monoclinic InAlSc2YN5 (Cm, no. 8); GGA-PBEsol; energy of formation: -1.31 eV/atom
orthorhombic Al2RuZr (Cmcm, no. 63); PET-OMat-S (machine-learned potential) (remark: doubtful: the cell is unstable against strain in DFT); shear modulus (Hill average): 28.07 GPa; Young's modulus (Hill average): 78.56 GPa; Poisson's ratio (Hill average): 0.400; longitudinal speed of sound in a polycrystal: 5.302 km/s; transverse speed of sound in a polycrystal: 2.169 km/s; elastic Debye temperature: 283.5 K
tetragonal Sn2Ru2LaCa (P4mm, no. 99), +3% biaxial strain in the (001) plane; GGA-PBEsol; lowest optical phonon at the zone centre (negative if imaginary): 71.91 cm⁻¹
trigonal Al3Nb3Si2C4 (P-3m1, no. 164); mBEEF; volume: 12.2 Å³/atom
In2GeCl2Br2 (Immm); rVV10; lowest optical phonon at the zone centre (negative if imaginary): -73.62 cm⁻¹
In2Al3P5 (I-4m2); PET-MAD-S 1.6 (machine-learned potential); lowest optical phonon at the zone centre (negative if imaginary): 61.59 cm⁻¹
In2Ga3As3P2 (R3m); N12; volume: 23.5 Å³/atom
cubic SnMgF6 (Fm-3m, no. 225); r²SCAN; mean electron mass: 0.63 m_e